DFT-r2SCAN gives orthorhombic Pd3B (Pnma) a r.m.s. amplitude of vibration of palladium parallel to the a axis at 298 K of 0.073 Å, an rms vibrational amplitude of Pd in the b direction at 298 K of 0.076 Å, a u_rms of Pd along c at 298 K of 0.078 Å, a r.m.s. amplitude of vibration of boron parallel to the a axis at 298 K of 0.079 Å, an rms vibrational amplitude of B in the b direction at 298 K of 0.109 Å and a u_rms of B along c at 298 K of 0.093 Å.
DFT-r2SCAN predicts that Sc3IrO6 (R-3) has a u_rms of Sc along c at 298 K of 0.068 Å, a root-mean-square displacement of scandium perpendicular to the c axis at 298 K of 0.065 Å, a u_rms of Ir along c at 298 K of 0.057 Å, a root-mean-square displacement of iridium perpendicular to the c axis at 298 K of 0.054 Å, a u_rms of O along c at 298 K of 0.078 Å and a root-mean-square displacement of oxygen perpendicular to the c axis at 298 K of 0.073 Å.
DFT-r2SCAN gives K2ScSi4O10F (I4/m) a u_rms of O along c at 298 K of 0.109 Å, a root-mean-square displacement of oxygen perpendicular to the c axis at 298 K of 0.110 Å, a u_rms of F along c at 298 K of 0.068 Å and a root-mean-square displacement of fluorine perpendicular to the c axis at 298 K of 0.156 Å.
r²SCAN+U gives monoclinic VO2 (C2/c) a r.m.s. amplitude of vibration of vanadium parallel to the a axis at 298 K of 0.063 Å, an rms vibrational amplitude of V in the b direction at 298 K of 0.067 Å, a u_rms of V along c at 298 K of 0.066 Å, a r.m.s. amplitude of vibration of oxygen parallel to the a axis at 298 K of 0.084 Å, an rms vibrational amplitude of O in the b direction at 298 K of 0.083 Å and a u_rms of O along c at 298 K of 0.082 Å.
DFT-r2SCAN gives orthorhombic SrSnO3 (Pnma) a r.m.s. amplitude of vibration of strontium parallel to the a axis at 298 K of 0.084 Å, an rms vibrational amplitude of Sr in the b direction at 298 K of 0.080 Å, a u_rms of Sr along c at 298 K of 0.080 Å, a r.m.s. amplitude of vibration of tin parallel to the a axis at 298 K of 0.053 Å, an rms vibrational amplitude of Sn in the b direction at 298 K of 0.053 Å and a u_rms of Sn along c at 298 K of 0.053 Å.
r²SCAN+rVV10 predicts that BaTm2S4 (Pnma) has a r.m.s. amplitude of vibration of sulfur parallel to the a axis at 298 K of 0.088 Å, an rms vibrational amplitude of S in the b direction at 298 K of 0.083 Å and a u_rms of S along c at 298 K of 0.089 Å.
DFT-r2SCAN predicts that orthorhombic SmCrS3 (Pnma) has a r.m.s. amplitude of vibration of sulfur parallel to the a axis at 298 K of 0.078 Å, an rms vibrational amplitude of S in the b direction at 298 K of 0.075 Å and a u_rms of S along c at 298 K of 0.076 Å.
DFT-r2SCAN predicts that orthorhombic Y(CN2)F (Cmcm) has a r.m.s. amplitude of vibration of yttrium parallel to the a axis at 298 K of 0.061 Å, an rms vibrational amplitude of Y in the b direction at 298 K of 0.083 Å, a u_rms of Y along c at 298 K of 0.073 Å, a r.m.s. amplitude of vibration of carbon parallel to the a axis at 298 K of 0.082 Å, an rms vibrational amplitude of C in the b direction at 298 K of 0.072 Å and a u_rms of C along c at 298 K of 0.076 Å.
DFT-r2SCAN predicts that Li2In2SiS6 (Cc) has a r.m.s. amplitude of vibration of lithium parallel to the a axis at 298 K of 0.169 Å, an rms vibrational amplitude of Li in the b direction at 298 K of 0.177 Å, a u_rms of Li along c at 298 K of 0.168 Å, a r.m.s. amplitude of vibration of indium parallel to the a axis at 298 K of 0.110 Å, an rms vibrational amplitude of In in the b direction at 298 K of 0.130 Å and a u_rms of In along c at 298 K of 0.106 Å.
DFT-r2SCAN predicts that rhombohedral La6TeO12 (R-3) has a u_rms of La along c at 298 K of 0.069 Å, a root-mean-square displacement of lanthanum perpendicular to the c axis at 298 K of 0.071 Å, a u_rms of Te along c at 298 K of 0.057 Å, a root-mean-square displacement of tellurium perpendicular to the c axis at 298 K of 0.059 Å, a u_rms of O along c at 298 K of 0.086 Å and a root-mean-square displacement of oxygen perpendicular to the c axis at 298 K of 0.088 Å.
r²SCAN+rVV10 gives orthorhombic LiSCN (Pnma) a r.m.s. amplitude of vibration of lithium parallel to the a axis at 298 K of 0.154 Å, an rms vibrational amplitude of Li in the b direction at 298 K of 0.179 Å, a u_rms of Li along c at 298 K of 0.161 Å, a r.m.s. amplitude of vibration of carbon parallel to the a axis at 298 K of 0.119 Å, an rms vibrational amplitude of C in the b direction at 298 K of 0.129 Å and a u_rms of C along c at 298 K of 0.113 Å.
DFT-r2SCAN gives post-perovskite MgGeO3 (Cmcm) a r.m.s. amplitude of vibration of magnesium parallel to the a axis at 298 K of 0.074 Å, an rms vibrational amplitude of Mg in the b direction at 298 K of 0.074 Å, a u_rms of Mg along c at 298 K of 0.157 Å, a r.m.s. amplitude of vibration of germanium parallel to the a axis at 298 K of 0.054 Å, an rms vibrational amplitude of Ge in the b direction at 298 K of 0.059 Å and a u_rms of Ge along c at 298 K of 0.056 Å.
r²SCAN+U gives orthorhombic SmTiO3 a r.m.s. amplitude of vibration of oxygen parallel to the a axis at 298 K of 0.079 Å, an rms vibrational amplitude of O in the b direction at 298 K of 0.079 Å and a u_rms of O along c at 298 K of 0.078 Å.
DFT-r2SCAN predicts that triclinic SrCuO2(O2) (P-1) has a r.m.s. amplitude of vibration of oxygen parallel to the a axis at 298 K of 0.108 Å, an rms vibrational amplitude of O in the b direction at 298 K of 0.108 Å and a u_rms of O along c at 298 K of 0.122 Å.
DFT-r2SCAN gives Nd2RhSi3 (P6/mmm) a u_rms of Nd along c at 298 K of 0.073 Å, a root-mean-square displacement of neodymium perpendicular to the c axis at 298 K of 0.078 Å, a u_rms of Rh along c at 298 K of 0.097 Å, a root-mean-square displacement of rhodium perpendicular to the c axis at 298 K of 0.065 Å, a u_rms of Si along c at 298 K of 0.091 Å and a root-mean-square displacement of silicon perpendicular to the c axis at 298 K of 0.068 Å.
DFT-r2SCAN predicts that monoclinic Bi2W3O10(TeO3)2 (C2/c) has a r.m.s. amplitude of vibration of tellurium parallel to the a axis at 298 K of 0.088 Å, an rms vibrational amplitude of Te in the b direction at 298 K of 0.095 Å, a u_rms of Te along c at 298 K of 0.083 Å, a r.m.s. amplitude of vibration of oxygen parallel to the a axis at 298 K of 0.100 Å, an rms vibrational amplitude of O in the b direction at 298 K of 0.104 Å and a u_rms of O along c at 298 K of 0.100 Å.
r²SCAN+U predicts that orthorhombic Gd3FeO6 (Cmc21) has a r.m.s. amplitude of vibration of oxygen parallel to the a axis at 298 K of 0.083 Å, an rms vibrational amplitude of O in the b direction at 298 K of 0.080 Å and a u_rms of O along c at 298 K of 0.078 Å.
r²SCAN+rVV10 predicts that 1T-TiTe2 (P-3m1) has a u_rms of Ti along c at 298 K of 0.098 Å, a root-mean-square displacement of titanium perpendicular to the c axis at 298 K of 0.096 Å, a u_rms of Te along c at 298 K of 0.090 Å and a root-mean-square displacement of tellurium perpendicular to the c axis at 298 K of 0.085 Å.
r²SCAN+rVV10 gives orthorhombic ZnSnSbP (I212121) a r.m.s. amplitude of vibration of antimony parallel to the a axis at 298 K of 0.102 Å, an rms vibrational amplitude of Sb in the b direction at 298 K of 0.104 Å, a u_rms of Sb along c at 298 K of 0.097 Å, a r.m.s. amplitude of vibration of phosphorus parallel to the a axis at 298 K of 0.097 Å, an rms vibrational amplitude of P in the b direction at 298 K of 0.098 Å and a u_rms of P along c at 298 K of 0.100 Å.
DFT-r2SCAN predicts that hexagonal Nd3NiGaS7 (P63) has a u_rms of Nd along c at 298 K of 0.095 Å, a root-mean-square displacement of neodymium perpendicular to the c axis at 298 K of 0.090 Å, a u_rms of Ni along c at 298 K of 0.098 Å, a root-mean-square displacement of nickel perpendicular to the c axis at 298 K of 0.094 Å, a u_rms of Ga along c at 298 K of 0.080 Å and a root-mean-square displacement of gallium perpendicular to the c axis at 298 K of 0.096 Å.
DFT-r2SCAN predicts that triplite LiCu(SO4)F has a r.m.s. amplitude of vibration of fluorine parallel to the a axis at 298 K of 0.092 Å, an rms vibrational amplitude of F in the b direction at 298 K of 0.112 Å and a u_rms of F along c at 298 K of 0.107 Å.
DFT-r2SCAN predicts that rhombohedral Cu3TaTeSe3 (R3m) has a u_rms of Se along c at 298 K of 0.104 Å and a root-mean-square displacement of selenium perpendicular to the c axis at 298 K of 0.101 Å.
DFT-r2SCAN gives orthorhombic Mg2GaO2(BO3) (Pbam) a r.m.s. amplitude of vibration of magnesium parallel to the a axis at 298 K of 0.068 Å, an rms vibrational amplitude of Mg in the b direction at 298 K of 0.065 Å, a u_rms of Mg along c at 298 K of 0.070 Å, a r.m.s. amplitude of vibration of gallium parallel to the a axis at 298 K of 0.057 Å, an rms vibrational amplitude of Ga in the b direction at 298 K of 0.069 Å and a u_rms of Ga along c at 298 K of 0.058 Å.
DFT-r2SCAN predicts that tetragonal Sr3SiO5 (P4/ncc) has a u_rms of Sr along c at 298 K of 0.086 Å, a root-mean-square displacement of strontium perpendicular to the c axis at 298 K of 0.087 Å, a u_rms of Si along c at 298 K of 0.062 Å, a root-mean-square displacement of silicon perpendicular to the c axis at 298 K of 0.073 Å, a u_rms of O along c at 298 K of 0.101 Å and a root-mean-square displacement of oxygen perpendicular to the c axis at 298 K of 0.105 Å.
DFT-r2SCAN gives monoclinic GeNb2O6 (Cc) a r.m.s. amplitude of vibration of germanium parallel to the a axis at 298 K of 0.081 Å, an rms vibrational amplitude of Ge in the b direction at 298 K of 0.079 Å, a u_rms of Ge along c at 298 K of 0.096 Å, a r.m.s. amplitude of vibration of niobium parallel to the a axis at 298 K of 0.065 Å, an rms vibrational amplitude of Nb in the b direction at 298 K of 0.065 Å and a u_rms of Nb along c at 298 K of 0.062 Å.
DFT-r2SCAN gives YVS3 (Pnma) a r.m.s. amplitude of vibration of sulfur parallel to the a axis at 298 K of 0.084 Å, an rms vibrational amplitude of S in the b direction at 298 K of 0.087 Å and a u_rms of S along c at 298 K of 0.088 Å.
DFT-r2SCAN predicts that Sn5O2(PO4)2 (P-1) has a r.m.s. amplitude of vibration of oxygen parallel to the a axis at 298 K of 0.144 Å, an rms vibrational amplitude of O in the b direction at 298 K of 0.135 Å and a u_rms of O along c at 298 K of 0.146 Å.
DFT-r2SCAN predicts that rhombohedral KPrO2 (R-3m) has a u_rms of K along c at 298 K of 0.104 Å, a root-mean-square displacement of potassium perpendicular to the c axis at 298 K of 0.125 Å, a u_rms of Pr along c at 298 K of 0.090 Å, a root-mean-square displacement of praseodymium perpendicular to the c axis at 298 K of 0.065 Å, a u_rms of O along c at 298 K of 0.093 Å and a root-mean-square displacement of oxygen perpendicular to the c axis at 298 K of 0.086 Å.
DFT-r2SCAN gives monoclinic Bi4MgO9 (P2/c) a r.m.s. amplitude of vibration of bismuth parallel to the a axis at 298 K of 0.080 Å, an rms vibrational amplitude of Bi in the b direction at 298 K of 0.083 Å, a u_rms of Bi along c at 298 K of 0.072 Å, a r.m.s. amplitude of vibration of magnesium parallel to the a axis at 298 K of 0.089 Å, an rms vibrational amplitude of Mg in the b direction at 298 K of 0.121 Å and a u_rms of Mg along c at 298 K of 0.103 Å.
DFT-r2SCAN predicts that LaFeN2 (P3121) has a u_rms of La along c at 298 K of 0.071 Å, a root-mean-square displacement of lanthanum perpendicular to the c axis at 298 K of 0.075 Å, a u_rms of Fe along c at 298 K of 0.063 Å, a root-mean-square displacement of iron perpendicular to the c axis at 298 K of 0.065 Å, a u_rms of N along c at 298 K of 0.083 Å and a root-mean-square displacement of nitrogen perpendicular to the c axis at 298 K of 0.088 Å.
DFT-r2SCAN gives rhombohedral LiErSe2 (R-3m) a u_rms of Li along c at 298 K of 0.184 Å, a root-mean-square displacement of lithium perpendicular to the c axis at 298 K of 0.203 Å, a u_rms of Er along c at 298 K of 0.106 Å, a root-mean-square displacement of erbium perpendicular to the c axis at 298 K of 0.085 Å, a u_rms of Se along c at 298 K of 0.094 Å and a root-mean-square displacement of selenium perpendicular to the c axis at 298 K of 0.092 Å.
DFT-r2SCAN gives orthorhombic Li3RhH4 (Cmcm) a r.m.s. amplitude of vibration of lithium parallel to the a axis at 298 K of 0.125 Å, an rms vibrational amplitude of Li in the b direction at 298 K of 0.152 Å, a u_rms of Li along c at 298 K of 0.149 Å, a r.m.s. amplitude of vibration of rhodium parallel to the a axis at 298 K of 0.098 Å, an rms vibrational amplitude of Rh in the b direction at 298 K of 0.088 Å and a u_rms of Rh along c at 298 K of 0.092 Å.